At the HSE06 level, monoclinic P21/c Hf0.5Zr0.5O2 co-doped with Sc (12.5%) and W (6.25%) on the cation sublattice (stress-free, one quasi-random Hf13Zr13Sc4W2O64 cell) (remark: not checked against measurements) shows a shortest pseudocubic lattice parameter of 5.120 Å, an intermediate pseudocubic lattice parameter of 5.164 Å and a longest pseudocubic axis of 5.297 Å.